{"formula": "Gd2B3C2", "sg": "Cmmm", "case": "(010) surface, 6.8 Å film", "xc": "PBEsol", "density of states within about 0.2 eV of the Fermi level [states/eV per atom]": 0.402, "spin polarisation near the Fermi level [%]": -11.38, "largest spin moment on one atom [μB]": 6.936}